First-principles data

orthorhombic Ca6IrAg5 [Cmmm, #65] / HSEsol / calculated band gap: 0.0 eV
monoclinic strontium orthogermanate (Sr2GeO4) [P2_1/c, #14] / r²SCAN+rVV10 / energy of formation: -2.8 eV per atom